[DFT (PBEsol)] In₂K₃Br₅ [I4/mmm], [110]–[001] shear strain: +2.25%: E_strained − E_unstrained = 0.200 meV/atom, stress in shear = 0.083 GPa